Simulation summary

rhombohedral LaAlO3, vacancy-Si pair (Vac(La)–Si(Al)), charge -2, C1 symmetry, atom: the defect's Si, with 6 O as neighbours / PBEsol at r2SCAN's lattice / highest single-atom vibrational wavenumber with all other atoms frozen 480 1/cm
A-type La2O3, vacancy-Si pair (Vac(O)–Si(La)), charge +3, at a 4-fold site of O, 6-fold site of O and a 4-fold site of O, C1 symmetry, atom: the defect's Si, with 4 O as neighbours / DFT (r2SCAN) / highest single-atom vibrational wavenumber with all other atoms frozen 637 1/cm / second-highest vibrational wavenumber from the single-atom partial Hessian (all other atoms frozen) 617 1/cm / lowest principal Einstein frequency of the atom with the rest of the lattice held fixed 573 1/cm
alpha-quartz SiO2 (P3221), F on O's site next to Sn on Si's site, charge 0, C1 symmetry, atom: the defect's F, with 1 Si as neighbours / DFT (r2SCAN) / highest single-atom vibrational wavenumber with all other atoms frozen 720 1/cm / second-highest vibrational wavenumber from the single-atom partial Hessian (all other atoms frozen) 249 1/cm / lowest principal Einstein frequency of the atom with the rest of the lattice held fixed 224 1/cm
w-AlN, Y-B pair (Y(Al)–B(Al)), charge +1, Cs symmetry, atom: the defect's B, with 3 N as neighbours / DFT (r2SCAN) / highest single-atom vibrational wavenumber with all other atoms frozen 921 1/cm / second-highest vibrational wavenumber from the single-atom partial Hessian (all other atoms frozen) 816 1/cm / lowest principal Einstein frequency of the atom with the rest of the lattice held fixed 653 1/cm
corundum (Al2O3), Hf-C pair (Hf(Al)–C(O)), charge 0, C1 symmetry, atom: the defect's C, with 3 Al and 1 Hf as neighbours / DFT (r2SCAN) / highest single-atom vibrational wavenumber with all other atoms frozen 880 1/cm / second-highest vibrational wavenumber from the single-atom partial Hessian (all other atoms frozen) 773 1/cm / lowest principal Einstein frequency of the atom with the rest of the lattice held fixed 580 1/cm
diamond-cubic Ge (No. 227), Si-Ga pair (Si(Ge)–Ga(Ge)), at the measured lattice, charge -1, C3v symmetry, atom: the defect's Si, with 1 Ga and 3 Ge as neighbours / DFT (r2SCAN) / highest single-atom vibrational wavenumber with all other atoms frozen 354 1/cm / second-highest vibrational wavenumber from the single-atom partial Hessian (all other atoms frozen) 344 1/cm / lowest principal Einstein frequency of the atom with the rest of the lattice held fixed 344 1/cm
4H-SiC, F-C pair (F(i)–C(i)), 4H polytype, charge -2, Cs symmetry, atom: the defect's F, with 4 Si and 6 C as neighbours / DFT (r2SCAN) (remark: further local modes may be missing) / highest single-atom vibrational wavenumber with all other atoms frozen 486 1/cm / second-highest vibrational wavenumber from the single-atom partial Hessian (all other atoms frozen) 442 1/cm / lowest principal Einstein frequency of the atom with the rest of the lattice held fixed 377 1/cm
wurtzite GaN, Mn-Be pair (Mn(Ga)–Be(Ga)), charge +1, Cs symmetry, atom: the defect's Be, with 3 N as neighbours / DFT (r2SCAN) / highest single-atom vibrational wavenumber with all other atoms frozen 629 1/cm / second-highest vibrational wavenumber from the single-atom partial Hessian (all other atoms frozen) 619 1/cm / lowest principal Einstein frequency of the atom with the rest of the lattice held fixed 396 1/cm
cubic Y2O3 (No. 206), Si-Hf pair (Si(Y)–Hf(Y)), charge -1, C1 symmetry, atom: the defect's Si, with 2 O as neighbours / DFT (r2SCAN) / highest single-atom vibrational wavenumber with all other atoms frozen 489 1/cm / second-highest vibrational wavenumber from the single-atom partial Hessian (all other atoms frozen) 417 1/cm / lowest principal Einstein frequency of the atom with the rest of the lattice held fixed 215 1/cm
2H-WSe2, N-N pair (N(Se)–N(Se)), 2H polytype, at the measured lattice, charge 0, Cs symmetry, atom: one of the defect's two N, with 3 W as neighbours / DFT (r2SCAN) / highest single-atom vibrational wavenumber with all other atoms frozen 580 1/cm / second-highest vibrational wavenumber from the single-atom partial Hessian (all other atoms frozen) 567 1/cm / lowest principal Einstein frequency of the atom with the rest of the lattice held fixed 542 1/cm
diamond (C), substitutional F impurity (F(C)), charge -1, C3v symmetry, atom: the defect's F, with 1 C as neighbours / HSE06 at r2SCAN's lattice / highest single-atom vibrational wavenumber with all other atoms frozen 865 1/cm
zinc-blende SiGe (F-43m), interstitial O next to interstitial O, an ordered alloy, charge 0, Cs symmetry, atom: one of the defect's two O, with 1 Si and 1 Ge as neighbours / DFT (r2SCAN) / highest single-atom vibrational wavenumber with all other atoms frozen 868 1/cm / second-highest vibrational wavenumber from the single-atom partial Hessian (all other atoms frozen) 422 1/cm / lowest principal Einstein frequency of the atom with the rest of the lattice held fixed 186 1/cm
monoclinic ZrO2 (P21/c), F on O's site next to Si on Zr's site, charge +1, at a 3-fold site of O, C1 symmetry, atom: the defect's Si, with 5 O as neighbours / DFT (r2SCAN) / highest single-atom vibrational wavenumber with all other atoms frozen 535 1/cm / second-highest vibrational wavenumber from the single-atom partial Hessian (all other atoms frozen) 485 1/cm / lowest principal Einstein frequency of the atom with the rest of the lattice held fixed 473 1/cm
c-BN, Si-Mg pair (Si(B)–Mg(B)), charge 0, C1 but nearly Cs symmetry, atom: the defect's Si, with 4 N as neighbours / HSE06 at r2SCAN's lattice / highest single-atom vibrational wavenumber with all other atoms frozen 732 1/cm